When As3La8PSe4 (C2) is calculated with HSE06 (remark: doubtful: it includes the strain energy of another functional's geometry), the formation energy is -2.1 eV/atom. We ran AM05 on B5In2N7 (Cm) (remark: doubtful: it includes the strain energy of another functional's geometry) and found that its formation energy is -0.7 eV/atom. We ran LDA on Nb3O14SbSr4 (Cm) (remark: doubtful: it includes the strain energy of another functional's geometry) and found that its formation energy is -3.1 eV/atom. When cesium platinum hydride (Cs2PtH4) (P4_2/mnm) is calculated with PET-OMAD-S+D3(BJ) (machine-learned potential), the formation energy is -0.4 eV/atom. We ran GGA-PBEsol on Cd3S2Te (Fdd2) and found that its formation energy is -0.5 eV/atom. When the Ru-Pd compound Ru3Pd4 (C2/m) is calculated with LDA (remark: doubtful: it includes the strain energy of another functional's geometry), the formation energy is 0.1 eV/atom. When the Hf-Ru-Sn compound Hf4Ru5Sn (P4/mmm) is calculated with MACE-MPA-0 (machine-learned potential), the formation energy is -0.7 eV/atom. We ran GAM on the Pd-Ag compound Pd2Ag7 (P-31m) (remark: doubtful: it includes the strain energy of another functional's geometry) and found that its formation energy is 0.0 eV/atom.